Computed values

| crystal | symmetry | case | theory | result |
|---|---|---|---|---|
| NbSn2S3Se3 | R3 | - | TASK | density of states within about 0.2 eV of the Fermi level 0.220 states/eV per atom |
| Au₃In₃Ni₃Sn | P3m1 | - | GGA-PBEsol | density of states within about 0.2 eV of the Fermi level 0.477 states/eV per atom |
| LiMoZr₂ | P4/mmm | - | PBEsol+SOC | density of states within about 0.2 eV of the Fermi level 1.178 states/eV per atom; mean Fermi velocity 2.675 10⁵ m/s |
| BPt₆Sc₂ | Fm3̄m | lattice parameters set to Sc₂Ni₆B values | GGA-PBEsol | density of states within about 0.2 eV of the Fermi level 0.902 states/eV per atom |